Within r2SCAN, a Ga atom (neighbours O at 1.82, 1.85, 1.88 and 1.88 Å; nearest metal Ga at 3.06 Å; 2.41 Å from the defect) at interstitial H (charge +1; as a hydroxyl; nearest metals Ga at 2.4 Å, Ga at 2.6 Å, In at 2.7 Å, Ga at 2.8 Å and Ga at 3.0 Å) in amorphous In-Ga-Zn oxide (In:Ga:Zn = 2:3:1) (remark: such values missed their lab check; a learned potential made the glass) is found to have a ⁷¹Ga QCC (C_Q) of -14.6 MHz and an EFG asymmetry parameter η of 0.61.

Rh_Si at the 90° Shockley partial in cubic Si (space group Fd-3m) (Burgers vector 1/6⟨112⟩, line along ⟨110⟩, glide plane (111), core structure: glide set, with the single-period reconstruction, one defect per 15.4 Å of line) was studied in HSE06 on r2SCAN geometries (remark: the same calculation in r2SCAN missed its lab check), where its defect–dislocation interaction energy, attraction counted as positive, Fermi energy 0.1 eV above the valence band edge equals 0.74 eV and its defect–dislocation interaction energy, attraction counted as positive, Fermi energy 0.98 eV above the valence band edge equals 1.77 eV.